First-principles data

BLYP+U gives Li2TaSbO6 (P4/m) (remark: doubtful) a hole mass (harmonic mean over directions) of 1.667 m_e.
DFT-LDA gives AlGaB₂N₄ (Cm, #8) (-1% equibiaxial strain in (100)) a hole mass (harmonic mean over directions) of 0.760 m_e.
GFN1-xTB (tight binding) predicts that GeSi₁₃ (R3m, #160) has a hole mass (harmonic mean over directions) of 0.294 m_e.
DFT (PBE) predicts that a two-dimensional crystal of PtSe₂ (remark: doubtful) has a hole mass (harmonic mean over directions) of 8.098 m_e.
DFT (PBE) gives Al5Sb4Bi (R3m) a hole mass (harmonic mean over directions) of 0.119 m_e.
DFT-LDA predicts that Al₄P₃As (Amm2, #38) (+1% equibiaxial strain in (001)) has a hole mass (harmonic mean over directions) of 0.288 m_e.
DFT (PBE) gives Al₂Sc₃N₅ (Immm, #71) ([100]–[001] shear strain: +4.5%) a hole mass (harmonic mean over directions) of 0.418 m_e.
TASK predicts that TiSiO₄ (F4̄3m, #216) (keeping the GeSiO₄ lattice) (remark: doubtful) has a hole mass (harmonic mean over directions) of 1.733 m_e.
DFT (PBEsol) predicts that Cs3LaBr6 (Fm-3m) (remark: doubtful) has a hole mass (harmonic mean over directions) of 2.526 m_e.
DFT (PBEsol) gives GaAlIn₂O₆ (R3, #146) ([11̄00]–[0001] shear strain: +0.75%) (remark: doubtful) a hole mass (harmonic mean over directions) of 1.664 m_e.
DFT-LDA predicts that ZrSSe (C2/m, #12) has a hole mass (harmonic mean over directions) of 0.293 m_e.
PW91 gives AgLiP₂S₆ (C2, #5) (-1.5% (010) biaxial strain, out-of-plane dimension fixed) a hole mass (harmonic mean over directions) of 0.961 m_e.